Ga2AlB3 (P-3); DFT-r2SCAN; ΔHf: 0.1 eV atom⁻¹
Cu2AuSn (Pmmn); DFT-PBEsol; ΔHf: 0.0 eV atom⁻¹
In2V2Te5 (P3m1); r2SCAN+rVV10; ΔHf: -0.5 eV atom⁻¹
N2S3Cl2 (P21), no spin; r2SCAN+rVV10; ΔHf: 0.1 eV atom⁻¹
Ra6Bi2O11 (P1); DFT-r2SCAN; ΔHf: -2.2 eV atom⁻¹
Li2BiIO5 (P-1); DFT-r2SCAN; ΔHf: -1.2 eV atom⁻¹
La2SbO5 (P-1); r2SCAN+rVV10; ΔHf: -3.0 eV atom⁻¹
MgGeBi2 (P-3m1); r2SCAN+rVV10; ΔHf: 0.0 eV atom⁻¹
SrCu2Te2 (P-3m1); r2SCAN+rVV10; ΔHf: -0.8 eV atom⁻¹
Mn4Fe5 (I4/mmm); DFT-r2SCAN; ΔHf: 0.0 eV atom⁻¹
Sr4CoFeN4 (P2_1/m); DFT-r2SCAN; ΔHf: -0.7 eV atom⁻¹
magnesium metasilicate (MgSiO3) (P2_1/c); DFT-r2SCAN; ΔHf: -2.8 eV atom⁻¹ [measured: MgSiO3 (enstatite, Pbca): formation enthalpy = -1547.8 kJ/mol (298 K)]
Pd3Sc2S6 (P6_3/mmc); rev-vdW-DF2; ΔHf: -1.0 eV atom⁻¹
SrBiCoSbO6 (R3); r2SCAN+U; ΔHf: -1.9 eV atom⁻¹
InReS3 (P-31m); r2SCAN+rVV10; ΔHf: -0.5 eV atom⁻¹
CrGa4Ge (P222_1); DFT-r2SCAN; ΔHf: 0.0 eV atom⁻¹
Gd4O5 (P-3m1); DFT-r2SCAN; ΔHf: -3.4 eV atom⁻¹
MnFeGa2 (P-1); DFT-r2SCAN; ΔHf: -0.1 eV atom⁻¹
BaHfAl (Pmmm); DFT-r2SCAN; ΔHf: -0.2 eV atom⁻¹
Mn24Pd5 (C2); DFT-r2SCAN; ΔHf: -0.1 eV atom⁻¹
Hf3MoN6 (Pna2_1); DFT-r2SCAN; ΔHf: -1.3 eV atom⁻¹
CrTiNb8O7 (P4/mmm); DFT-r2SCAN; ΔHf: -1.8 eV atom⁻¹
Ni9Sn (P4/mmm); DFT-PBEsol; ΔHf: -0.1 eV atom⁻¹
YMnFeB2 (I-4m2); DFT-r2SCAN; ΔHf: -0.4 eV atom⁻¹